Compound	Space group	Method	Effective mass of electrons in the [101] direction [m_0]	Effective mass m_n* for electrons 3° away from [10−1] [m_0]
SrGa2NpBr8	P2/m	r²SCAN+rVV10	9.0	43